First-principles data

α-Ga2O3 (R-3c) doped with In on 3.12% of the Ga sites (1.3×10²¹ cm⁻³), neutral dopants in a periodic supercell, undoped r2SCAN lattice parameters, without SOC / r²SCAN (remark: not checked against measurements) / ΔE on doping of the lowest split VBM level -0.067 eV / spectral weight of the lowest VBM-derived level 16 % / doping-induced shift of the second-lowest VBM-derived level 0.021 eV / share of the valence-band-edge spectral weight in the second-lowest split level 77 %
2H-MoSe2 (space group P63/mmc) with Zr replacing 4.17% of the Mo atoms (6.7×10²⁰ cm⁻³), layered bulk, periodic dopants (q = 0), undoped r2SCAN+rVV10 cell, w/o SOC / r2SCAN on r2SCAN+rVV10 geometries (remark: not checked against measurements) / ΔE on doping of the lowest split VBM level -0.545 eV / spectral weight of the lowest VBM-derived level 11 % / doping-induced shift of the second-lowest VBM-derived level 0.109 eV / share of the valence-band-edge spectral weight in the second-lowest split level 87 %
Mg-doped Ge (Fd-3m, 3.12 at.% substitutional Mg, 1.4×10²¹ cm⁻³), periodically repeated neutral dopants, lattice constants fixed at the undoped r2SCAN values, no SOC, L-point conduction band edge / r²SCAN (remark: not checked against measurements) / ΔE on doping of the lowest split VBM level -0.854 eV / spectral weight of the lowest VBM-derived level 14 % / doping-induced shift of the second-lowest VBM-derived level 0.324 eV / share of the valence-band-edge spectral weight in the second-lowest split level 82 %
MgZnO2 (Pmc21) with Al on 12.5% of the Zn sites (2.6×10²¹ cm⁻³), ordered alloy, periodic array of neutral dopants, at the undoped r2SCAN lattice, no spin-orbit coupling / r²SCAN (remark: not checked against measurements) / ΔE on doping of the lowest split VBM level -0.511 eV / spectral weight of the lowest VBM-derived level 10 % / doping-induced shift of the second-lowest VBM-derived level -0.060 eV / share of the valence-band-edge spectral weight in the second-lowest split level 73 %
Zn2SnO4 (P4122) doped with 1.5×10^21 cm^-3 Ti on Zn sites (6.25% substitution), neutral dopant in a periodic supercell, site coordinated by 6 O, undoped r2SCAN lattice parameters, site symmetry 2, without SOC / TASK on r2SCAN geometries (remark: not checked against measurements) / doping-induced energy shift of the lowest VBM sublevel, majority spin -0.422 eV / spectral weight of the lowest majority-spin VBM-derived level 11 % / change in energy with doping of the next-to-lowest level split from the top of the valence band, for majority spin -0.085 eV / spectral weight of the second-lowest majority-spin level derived from the valence-band edge 43 % / change in energy on doping of the third-lowest level split from the valence band edge, majority spin 0.005 eV / SW of the third-lowest valence-band-edge sublevel, majority spin 31 %
F-43m InAs host with manganese incorporated at 3.12% of the indium lattice positions (5.6×10²⁰ cm⁻³), regular array of uncharged dopant atoms, r2SCAN+rVV10-optimized cell of the undoped host, spin-orbit effects omitted / r²SCAN (remark: not checked against measurements) / doping-induced energy shift of the lowest VBM sublevel, majority spin -0.526 eV / spectral weight of the lowest majority-spin VBM-derived level 11 % / change in energy with doping of the next-to-lowest level split from the top of the valence band, for majority spin 0.175 eV / spectral weight of the second-lowest majority-spin level derived from the valence-band edge 88 %
MgZnO2 (Pmc21) with Si on 3.12% of the Zn sites (6.6×10²⁰ cm⁻³), ordered alloy, periodic array of neutral dopants, at the undoped r2SCAN lattice, no spin-orbit coupling / LAK on r2SCAN geometries (remark: not checked against measurements) / ΔE on doping of the lowest split VBM level -0.137 eV / spectral weight of the lowest VBM-derived level 8 % / doping-induced shift of the second-lowest VBM-derived level -0.068 eV / share of the valence-band-edge spectral weight in the second-lowest split level 26 % / shift of the third-lowest valence-band-edge sublevel upon doping 0.076 eV / spectral weight of the third-lowest component of the split valence band edge 55 %
ZnO:As (P63mc, [As] = 1.2×10²¹ cm⁻³, 2.78% of Zn sites), neutral dopant superlattice, lattice fixed at the undoped r2SCAN value, Cs site, without SOC / LAK on r2SCAN geometries (remark: not checked against measurements; another form is close in energy, and other methods may prefer it) / ΔE on doping of the lowest split VBM level -0.028 eV / spectral weight of the lowest VBM-derived level 42 % / doping-induced shift of the second-lowest VBM-derived level 0.027 eV / share of the valence-band-edge spectral weight in the second-lowest split level 39 %
GaN (space group P6_3mc) doped with 6.1×10²⁰ cm⁻³ of Hf replacing 1.39% of the Ga atoms, neutral dopants in a periodic supercell, undoped r2SCAN lattice parameters, without SOC / TASK on r2SCAN geometries (remark: not checked against measurements) / ΔE on doping of the lowest split VBM level -0.387 eV / spectral weight of the lowest VBM-derived level 8 % / doping-induced shift of the second-lowest VBM-derived level -0.018 eV / share of the valence-band-edge spectral weight in the second-lowest split level 89 %
F-43m InAs host with tin incorporated at 1.56% of the arsenic lattice positions (2.8×10²⁰ cm⁻³), regular array of uncharged dopant atoms, r2SCAN+rVV10-optimized cell of the undoped host, spin-orbit effects omitted / TASK on r2SCAN geometries (remark: not checked against measurements; its carriers are neither clearly free nor bound; the valence band edge is ill-defined) / ΔE on doping of the lowest split VBM level -0.226 eV / spectral weight of the lowest VBM-derived level 31 % / doping-induced shift of the second-lowest VBM-derived level 0.171 eV / share of the valence-band-edge spectral weight in the second-lowest split level 68 %
cubic BN (F-43m) with a 6.25% Se fraction on the N sublattice (5.3×10²¹ cm⁻³), neutral dopants in a periodic supercell, undoped r2SCAN lattice parameters, without SOC / r²SCAN (remark: not checked against measurements) / ΔE on doping of the lowest split VBM level -1.368 eV / spectral weight of the lowest VBM-derived level 14 % / doping-induced shift of the second-lowest VBM-derived level 0.313 eV / share of the valence-band-edge spectral weight in the second-lowest split level 82 %
InN:Ge (P63mc, [Ge] = 2.0×10²¹ cm⁻³, 6.25% of In sites), neutral dopants in a periodic supercell, undoped r2SCAN lattice parameters, without SOC / r²SCAN (remark: not checked against measurements) / ΔE on doping of the lowest split VBM level -0.578 eV / spectral weight of the lowest VBM-derived level 7 % / doping-induced shift of the second-lowest VBM-derived level -0.042 eV / share of the valence-band-edge spectral weight in the second-lowest split level 84 %
Si3Ge (P-4m2) doped with indium to 1.9×10²⁰ cm⁻³ (0.521% of the silicon sites), ordered alloy, charge-neutral dopants repeated periodically, Si_2Ge_2-coordinated site, cell at the pristine-host r2SCAN lattice, site symmetry mm2 (C2v), spin-orbit omitted / LAK on r2SCAN geometries (remark: not checked against measurements; another form is close in energy, and other methods may prefer it) / ΔE on doping of the lowest split VBM level -0.179 eV / spectral weight of the lowest VBM-derived level 21 % / doping-induced shift of the second-lowest VBM-derived level 0.087 eV / share of the valence-band-edge spectral weight in the second-lowest split level 77 %
cubic BN (F-43m) with a 3.12% C fraction on the B sublattice (2.7×10²¹ cm⁻³), non-SOC calculation, ordered array of charge-neutral dopants, undoped r2SCAN cell parameters, dopant point group 3m / LAK on r2SCAN geometries (remark: not checked against measurements; the valence band edge is ill-defined) / dopant-induced shift ΔE of the lowest-lying sublevel of the minority-spin valence-band edge -0.912 eV / spectral weight of the lowest VBM-derived level (minority spin) 10 % / doping-induced shift of the second-lowest level of the split valence band edge (minority spin) -0.065 eV / share of the valence-band-edge spectral weight in its second-lowest split component (minority spin) 65 % / doping-induced shift of the third-lowest level in the VB-edge splitting, minority-spin channel 0.520 eV / spectral weight of the 3rd-lowest sublevel of the split valence band maximum, minority-spin channel 23 %
Si3Ge (P-4m2) at a substitutional Tl doping level of 1.5×10²¹/cm³ (12.5% of Ge positions), long-range-ordered alloy, regularly spaced neutral dopants, constrained to the pristine r2SCAN cell, no SO coupling / r²SCAN (remark: not checked against measurements) / ΔE on doping of the lowest split VBM level -0.818 eV / spectral weight of the lowest VBM-derived level 15 % / doping-induced shift of the second-lowest VBM-derived level 0.343 eV / share of the valence-band-edge spectral weight in the second-lowest split level 82 %
Zn2SnO4 (P4122) doped with 1.5×10^21 cm^-3 Ce on Zn sites (6.25% substitution), neutral dopant in a periodic supercell, site coordinated by 4 O, undoped r2SCAN lattice parameters, site symmetry 2, without SOC / HSE06 on r2SCAN geometries (remark: not checked against measurements) / dopant-induced shift ΔE of the lowest-lying sublevel of the minority-spin valence-band edge -0.171 eV / spectral weight of the lowest VBM-derived level (minority spin) 21 % / doping-induced shift of the second-lowest level of the split valence band edge (minority spin) -0.096 eV / share of the valence-band-edge spectral weight in its second-lowest split component (minority spin) 17 % / doping-induced shift of the third-lowest level in the VB-edge splitting, minority-spin channel -0.010 eV / spectral weight of the 3rd-lowest sublevel of the split valence band maximum, minority-spin channel 50 %